Calculated properties

Formula	Case	Method	Remark	log10 D (cm²/s) at 100 °C, q = +1	log10 D (cm²/s) at 200 °C, q = +1	log10 D (cm²/s) at 300 °C, q = +1	log10 D (cm²/s) at 400 °C, q = +1
interstitial H in amorphous In-Sn-Zn oxide (In:Sn:Zn = 1:1:1)	150-atom sample no. 1	DD-PBE0 + transition-state theory with r2SCAN prefactors	a learned potential made the glass; the activation energy is too high, to judge by measurements on In-Ga-Zn oxides	-21.7	-17.4	-14.7	-12.8